Calculated properties

Calculations on ordered AlP0.5As0.5 [No. 156] (uniaxial strain ∥ [0001]: +2%) with LDA yield a lattice parameter a of 3.895 Å, a c-axis lattice parameter of 19.54 Å, a calculated density of 3.102 g cm⁻³, a mean NN distance of 2.395 Å, a shortest P nearest-neighbour distance of 2.378 Å and a longest P bond length in the first coordination shell of 2.383 Å. Calculations on magnesium titanate [No. 99] with r2SCAN (remark: doubtful) yield a hole eff. mass (directional harmonic avg.) of 1.391 m0. Calculations on Fe2Co3Au3 intermetallic [No. 47] with EAM (force field) yield an incompressibility of 164 GPa. Calculations on Ta2Nb2CN3 [No. 139] (P = 7.5 GPa) with PBEsol yield a density of states N(E) averaged over approximately E_F ± 0.2 eV of 0.433 states/eV per atom. Calculations on ordered Si1.5Ge0.5C [No. 156] (P = 6 GPa) with r2SCAN yield a theoretical energy gap of 0.00 eV. Calculations on rock-salt beryllium selenide with GFN1-xTB (tight binding) yield an average volume per atom of 15.0 Å³ per atom. With SevenNet-0 (machine-learned potential), we obtain for InGa3As2Sb2 [No. 35] (under biaxial strain of +1% in the (001) plane) a strain-induced change in total energy of 0.999 meV/atom and an average of the two in-plane principal stresses (tension taken as positive) of 0.567 GPa. With GLLB-SC, we obtain for an atomically thin sheet of SnP2S6 (both in-plane lattice constants changed by +4%) a theoretical energy gap of 2.48 eV. Calculations on strontium zirconium manganese oxide (Sr3ZrMn2O9) [No. 194] with PBE+U yield an average volume per atom of 12.9 Å³ per atom. With PBE, we obtain for zinc silicon nitride [No. 156] (under biaxial strain of +3% in the (11-20) plane) an out-of-plane strain normal to (11-20) of -1.550 %. With PBE, we obtain for MnGa2Se4 [I-42m] (-2.4% biaxial strain in the (001) plane) an out-of-plane strain normal to (001) of 2.305 %. With PBE, we obtain for CoPt5Ge5 [P21/m] a largest single-site spin moment (m_max) of 0.000 μB.